Computed values

compound, space group, case, functional, remark, result
a-Ga-Zn-O (cation ratio Ga:Zn = 1:1), -, "O atom (bonded to 1 Ga and 3 Zn; 3.58 Å from the defect) at interstitial H (charge -1; as a hydroxyl; nearest metals Zn at 2.5 Å, Ga at 2.6 Å, Ga at 2.6 Å, Zn at 2.7 Å and Zn at 2.9 Å)", LAK on r2SCAN geometries, such values missed their lab check; a learned potential made the glass; metals trap two of the electrons, ¹⁷O quadrupolar coupling constant C_Q -3.15 MHz
MoN, No. 62, "vacancy-assisted rhenium migration, on Mo's site, paired with a vacancy of Mo, axes b < c < a", RPBE on r2SCAN geometries, "not checked against measurements; the perfect host can distort, which makes this less sure; activation energies built on it missed their lab check", "activation energy for migration in the [100] direction 2.73 eV; E_m (3D), upper bound 2.99 eV; peak energy of the highest impurity–vacancy exchange step, measured from the most strongly bound impurity–vacancy pair 2.16 eV"
a-In-Zn-O (In:Zn = 5:1) containing an O_i defect, -, "at a site where it rests at charge 0 as a peroxide ion, with O bonded to Zn at 2.02 Å, Zn at 2.04 Å, In at 2.26 Å, and O bonded to In at 2.14 Å, In at 2.15 Å", HSE06 (relaxed in HSE06), "a learned potential made the glass; not checked against measurements, and a related check on crystals missed; one site in one model; includes a lasting rearrangement of the glass", (0/-) thermodynamic transition level below the conduction band edge 0.78 eV; (-/2-) thermodynamic transition level below the conduction band edge 0.32 eV; (0/2-) thermodynamic transition level above the valence band edge 1.42 eV; (0/-) thermodynamic transition level above the valence band edge 1.19 eV; (-/2-) thermodynamic transition level above the valence band edge 1.65 eV
β-Ga2O3, No. 12, "calcium-for-gallium substitution, charge +1, spin 1, on the Ga site with 6 O at a mean 2.00 Å, about C1 symmetry, nucleus: Ga with 4 O at 1.81 to 1.88 Å, 3.59 Å from the atom with the most spin", PBEsol on HSE06 geometries, -, integrated spin magnetization in the atom's Voronoi volume -0.002 electrons
N(O) substitutional point defect at the 180° domain wall with (010) wall plane in FE orthorhombic Pca2_1 HfO2, -, "with the tetragonal pattern reversed and the polar layers in register, which is locally Pbca, at -2% biaxial strain across the polar axis, charge -1, defect at (0.25, 0.75, 0.25) of the non-polar parent's cell, 3-fold O site, one defect per 52 Å² of wall, wall moving with oxygen crossing the cation plane", LDA on r2SCAN+rVV10 geometries, not checked against measurements, E_b of the pristine domain wall (same wall area) 0.775 eV
monoclinic HfO2, -, "pair made of a fluorine-for-oxygen substitution and a tin-for-hafnium substitution, charge 0, spin 1/2, on the O site with 3 Hf at a mean 2.08 Å, about C1 symmetry, nucleus: O with 3 Hf at 2.12 to 2.22 Å and 1 Sn at 2.32 Å, 2.32 Å from the atom with the most spin", HSE, this charge is never the stable one, ¹⁷O principal hyperfine coupling constant (smallest in magnitude) -40.7 MHz; ¹⁷O principal hyperfine coupling constant (middle by magnitude) -40.9 MHz; ¹⁷O HFC principal value A_ii (greatest in magnitude) -67.8 MHz; core contribution to the ¹⁷O Fermi contact term 6.65 MHz
unterminated amorphous Al2O3, -, "one impact of a neutral 15 eV Ar atom, incident along the normal, aimed at a point 0.1 Å from the highest Al atom, on a line that passes 0.10 Å from Al 0.5 Å below the top and 1.69 Å from O at the top, slab at 0 K, depths below the host's highest atom, negative above it", r2SCAN molecular dynamics, "the total energy wasn't well conserved; one trajectory, not a mean; a learned potential made the glass", projectile's kinetic energy 1.3 fs into the simulation 15.03 eV; projectile's kinetic energy 8.9 fs into the simulation 15.04 eV; projectile's kinetic energy 16.6 fs into the simulation 14.80 eV; projectile's kinetic energy 24.4 fs into the simulation 12.65 eV; projectile's kinetic energy 31.7 fs into the simulation 3.79 eV; projectile's kinetic energy 41 fs into the simulation 0.52 eV
InGaZnO4, -, "oxygen recoil atom, layered, Ga/Zn-ordered structure, axes b < a < c, bonded to 1 Ga and 3 In, 182-atom cell at 0 K, kicked along [1 -0.25 -0.31], 65° from pointing at a bonded neighbour, on a line that passes 0.7 Å from the O atom 4.5 Å ahead", r2SCAN molecular dynamics, -, highest kinetic energy reached by any atom except the primary knock-on atom after a recoil of 11.9 eV 0.6 eV; highest kinetic energy reached by any atom except the primary knock-on atom after a recoil of 14.3 eV 0.7 eV
gaseous ZnCp, -, name: (cyclopentadienyl)zinc, binary-encounter-Bethe (BEB) theory on G0W0 levels//ωB97X-D3(BJ), this method missed its lab check, maximum total electron ionization cross section σ_max 15.1 Å²
amorphous In-Ga-Zn oxide (In:Ga:Zn = 1:3:6), -, "O atom (bonded to 3 Zn; 3.17 Å from the defect) at interstitial H (charge +1; as a hydroxyl; nearest metals Ga at 2.5 Å, Zn at 2.6 Å, In at 3.0 Å, Zn at 3.0 Å and Zn at 3.1 Å)", r²SCAN, "not checked against measurements; a learned potential made the glass; without the cell's charged background, about 0.2 eV higher per unit of positive charge; with the core hole its sign may differ", "initial-state oxygen 1s core-electron binding energy minus its mean value in the film without defects -0.45 eV; O 1s BE shift (initial state only, same atom, defective minus pristine) 0.03 eV"
the reaction NH3* + Cl* → NH2* + HCl* on Rh(211) precovered with 5.6 Cl per nm², -, 1.07 nm² cell, r2SCAN+rVV10//rev-vdW-DF2, "the same calculation in rev-vdW-DF2 missed its lab check on clean surfaces' barriers; the layer rearranges into a higher form than its reference, and a lower one may exist; the slab's lower magnetic state isn't used", "activation energy relative to the separately adsorbed reactants 1.81 eV; E_a of the reverse step, with the products adsorbed apart as the reference 0.57 eV"
quartz (SiO2), No. 154, "pair made of a germanium-for-silicon substitution and an oxygen vacancy, net spin 1 μB at charge -1 and 0 μB at charge -2", DD-r2SCAN, the same atoms are lower as another defect; such values missed their lab check, full width at half maximum of the emission band at 0 K for hole capture at charge -2 0.59 eV